DFT results

Calculations on Si-site Sc complexed with a C self-interstitial (Sc_Si–Cᵢ) in 4H-silicon carbide (4H polytype, charge 0, spin 1/2, on the quasi-cubic site of Si, about Cs symmetry, nucleus: Sc with 6 C at 2.09 to 2.61 Å, part of the defect, 2.34 Å from the atom with the most spin) with DD-PBE0 on HSE06 geometries (remark: not checked against measurements) yield a quadrupole coupling eQVzz/h of ⁴⁵Sc of -31.1 MHz.

Calculations on Hf-site Sc complexed with Hf-site Sc (Sc_Hf–Sc_Hf) in ordered Hf₀.₅Zr₀.₅O₂ (#7) (polar orthorhombic phase, Hf and Zr in alternate (001) planes, charge -1, spin 1/2, about C1 symmetry, nucleus: Sc with 7 O at 2.11 to 2.31 Å, part of the defect, 2.15 Å from the atom with the most spin) with PBEsol on HSE06 geometries (remark: not checked against measurements; this charge is never the stable one; the sign means little, as η is near 1) yield a quadrupole coupling eQVzz/h of ⁴⁵Sc of -10.1 MHz.

With DD-PBE0 on HSE06 geometries, we obtain for O-site N complexed with Hf-site Sc (N_O–Sc_Hf) in monoclinic hafnium oxide (#14) (charge -1, spin 1/2, on the O site with 4 Hf at a mean 2.20 Å, about C1 symmetry, nucleus: Sc with 6 O at 2.02 to 2.24 Å and 1 N at 2.53 Å, part of the defect, 2.53 Å from the atom with the most spin) (remark: not checked against measurements; this charge is never the stable one) a quadrupole coupling eQVzz/h of ⁴⁵Sc of -12.1 MHz.

With DFT-HSE06, we obtain for Ti-site Sc (Sc_Ti) in anatase titanium dioxide (#141) (charge 0, spin 1/2, about C2v symmetry, nucleus: Sc with 6 O at 2.03 to 2.24 Å, part of the defect, 2.24 Å from the atom with the most spin) (remark: not checked against measurements; a lower, rearranged state exists) a quadrupole coupling eQVzz/h of ⁴⁵Sc of -13.2 MHz and a field-gradient asymmetry η of 0.59.

With DD-PBE0 on HSE06 geometries, we obtain for Hf-site Sc (Sc_Hf) in zircon-type hafnium silicate (charge 0, spin 1/2, about C1 symmetry, nucleus: Sc with 8 O at 2.08 to 2.71 Å, part of the defect, 2.71 Å from the atom with the most spin) (remark: not checked against measurements; a lower, rearranged state exists) a quadrupole coupling eQVzz/h of ⁴⁵Sc of -20.7 MHz.

Calculations on Zr-site La complexed with Zr-site Sc (La_Zr–Sc_Zr) in monoclinic zirconia (charge -1, spin 1/2, about C1 symmetry, nucleus: Sc with 7 O at 2.03 to 2.66 Å, part of the defect, 2.04 Å from the atom with the most spin) with DD-PBE0 on HSE06 geometries (remark: not checked against measurements; this charge is never the stable one) yield a quadrupole coupling eQVzz/h of ⁴⁵Sc of 12.8 MHz.

Calculations on Ga on Mg's site next to Sc on Mg's site in MgO (Fm-3m) (charge -1, spin 1/2, about C2v symmetry, nucleus: Sc with 6 O at 2.15 to 2.32 Å, part of the defect and with the most spin) with DD-PBE0 on HSE06 geometries (remark: not checked against measurements; the sign means little, as η is near 1) yield a quadrupole coupling eQVzz/h of ⁴⁵Sc of -8.31 MHz.

Calculations on Al-site Sc complexed with a missing Al atom (Sc_Al–v_Al) in aluminum nitride (AlN) (charge -2, spin 1/2, about C1 symmetry, nucleus: Sc with 5 N at 1.93 to 2.72 Å, part of the defect, 4.36 Å from the atom with the most spin) with DD-PBE0 on HSE06 geometries (remark: not checked against measurements) yield a quadrupole coupling eQVzz/h of ⁴⁵Sc of -32.0 MHz.